Q: What does r2SCAN+rVV10 give for wurtzite AlN with Y on 8.33% of the cation sites (stress-free, one quasi-random Al44Y4N48 cell, single domain) (remark: not checked against measurements)?
A: The piezoelectric constant e33 is 1.71 C m⁻², the piezoelectric constant e31 is -0.66 C m⁻², the piezoelectric constant e15 is -0.34 C m⁻² and the e31,f is -1.27 C m⁻².